An O atom (bonded to 2 Ga; 3.76 Å from the defect) at interstitial H (charge +1; as a hydroxyl; nearest metals In at 2.6 Å, In at 2.7 Å, Zn at 2.8 Å, Zn at 3.0 Å and In at 3.1 Å) in amorphous InGaZnO4 of low density (5.53 g/cm³) was studied in r2SCAN meta-GGA (remark: not checked against measurements; a learned potential made the glass; without the cell's charged background, about 0.2 eV higher per unit of positive charge; with the core hole its sign may differ), where its initial-state ΔBE(O 1s) vs. the O mean in the defect-free film equals -0.85 eV and its initial-state ΔBE(O 1s) vs. the same atom without the defect equals -0.12 eV.